DFT results

With VASP (RPBE), we obtain for the Cu3Rh/Rh(111) surface a d-band center of -1.95 eV, a minimum site-exchange energy with the second layer of 0.25 eV, an ORR overpotential of 1.36 V and an overpotential for HER of 0.21 V.
Calculations on Cu/Rh/Ru(0001), 0 °C with our DFT code (PBE) yield a d-band center of -2.10 eV, a minimum site-exchange energy with the second layer of 0.80 eV, a M-CO stretch of top-site CO of 419 cm^-1 and a coverage of CO of 0.50 ML.
Calculations on the Cu/Ir(111) surface with VASP (RPBE) yield a d-band center of -2.10 eV, a minimum site-exchange energy with the second layer of 0.69 eV, an ORR overpotential of 1.63 V and an overpotential for HER of 0.00 V.
Calculations on the Pt/Pd/Pt(111) near-surface alloy strained by +1.2% with VASP (RPBE) yield a d-band center of -1.82 eV, a minimum site-exchange energy with the second layer of -0.01 eV and an ORR overpotential of 0.649 V.
Calculations on the bimetallic Rh-on-Ir(111) system at an imposed strain ε = −1% with VASP (RPBE) yield a d-band center of -1.85 eV, a minimum site-exchange energy with the second layer of -0.04 eV, a deviation of OH above the scaling line of -0.04 eV and an ORR overpotential of 1.22 V.
Calculations on Pt/Ru(0001) at +1.5% strain, 220 °C with our DFT code (PBE) yield a d-band center of -2.61 eV, a minimum site-exchange energy with the second layer of 0.74 eV, a ΔE for CO adsorption of -1.41 eV, a M-CO stretch of top-site CO of 482 cm^-1 and a C-O bond stretching frequency of CO in the on-top position of 2069 cm^-1.
Calculations on Pd3Rh on Ir(111) at 50 °C and +1.4% strain with RPBE yield a d-band center of -2.21 eV, a minimum site-exchange energy with the second layer of 0.16 eV and a ΔE for CO adsorption of -1.63 eV.
Calculations on Pt supported on Re-covered Os(0001) at 170°C under an external strain of −1% with VASP (RPBE) yield a d-band center of -2.76 eV, a minimum site-exchange energy with the second layer of 1.05 eV, a ΔE for CO adsorption of -0.963 eV, a M-CO stretch of top-site CO of 451 cm^-1 and a C-O bond stretching frequency of CO in the on-top position of 2069 cm^-1.
With VASP (RPBE), we obtain for Ag3Pd/Ag(111) at −1% strain, 170 °C a d-band center of -3.70 eV, a minimum site-exchange energy with the second layer of -0.27 eV, a ΔE for CO adsorption of -0.908 eV, a M-CO stretch of top-site CO of 406 cm^-1 and a coverage of CO of 0.009 ML.
With our DFT code (PBE), we obtain for Pt/Co/Rh(111) under +2% strain a d-band center of -2.55 eV, a minimum site-exchange energy with the second layer of 0.78 eV, a deviation of OH above the scaling line of 0.33 eV, an ORR overpotential of 0.461 V and an overpotential for HER of 0.02 V.
With RPBE, we obtain for Cu3Ag/Rh(111) under −1% strain a d-band center of -2.10 eV and a minimum site-exchange energy with the second layer of 0.53 eV.
Calculations on Au3Pd on Ir(111) at 150 °C and +1.5% strain with our DFT code (PBE) yield a d-band center of -3.59 eV, a minimum site-exchange energy with the second layer of 0.85 eV, a C-O bond stretching frequency of CO in the on-top position of 2068 cm^-1 and a desorption temp. of 310 K.
With our DFT code (PBE), we obtain for Pt supported on Os-covered Ru(0001) at 220°C under an external strain of −2% a d-band center of -2.94 eV, a minimum site-exchange energy with the second layer of 0.44 eV, a ΔE for CO adsorption of -1.46 eV, a M-CO stretch of top-site CO of 520 cm^-1 and a C-O bond stretching frequency of CO in the on-top position of 2074 cm^-1.
With RPBE, we obtain for Pd/Rh/Pt(111) under +2% strain a d-band center of -1.91 eV, a minimum site-exchange energy with the second layer of 0.51 eV and a deviation of OH above the scaling line of 0.02 eV.
Calculations on Ru(0001) at −2% strain, 200 °C with our DFT code (PBE) yield a d-band center of -1.54 eV, a minimum site-exchange energy with the second layer of 0.00 eV, a ΔE for CO adsorption of -1.83 eV and a coverage of CO of 0.74 ML.
With our DFT code (PBE), we obtain for Pd/Ag(111) a d-band center of -1.62 eV, a minimum site-exchange energy with the second layer of -0.39 eV, a deviation of OH above the scaling line of 0.05 eV and an ORR overpotential of 1.06 V.